Computed values

## SrGeTeS6 (P-31m, #162)
PBE results
energy relative to the P312 ordering: 58.73 meV/atom